Computed values

Crystal & Symmetry & System & Functional & γ_surf [J m-2] \\
\hline
Nb2AuN (niobium gold nitride) & Cmcm, No. 63 & (150) surface plane & r²SCAN & 1.71 \\
AlRhF6 & Fm-3m & (221) surface & r²SCAN & 1.01 \\